compound  functional  remark  log10 of the rate per molecule in s⁻¹ under 100 Pa of the co-reactant (200 °C)  log10 of the rate per molecule in s⁻¹ under 100 Pa of the co-reactant (300 °C)  log10 of the rate per molecule in s⁻¹ under 100 Pa of the co-reactant (400 °C)
gas-phase reaction Mo(EtCp)2H2 + H2 → Mo(EtCp)H3 + EtCpH  transition-state theory on r²SCAN-D4//PBE0-D3(BJ)  not checked against measurements; the saddle lies below the separated products; a ground state's spin is unsure; the products need a change of spin; oxidative addition wasn't searched  -24.5  -19.5  -16.0